Simulation summary

full matrix elements in PBEsol, on HSE06's bands predicts that CdBeSe2 (I-42d) (carriers: holes) has a mobility of holes computed using the full matrix elements of 61 cm2/V·s.
full matrix elements in PBEsol, on HSE06's bands gives rock-salt GaN (Fm-3m) a mobility of holes computed using the full matrix elements of 92 cm2/V·s.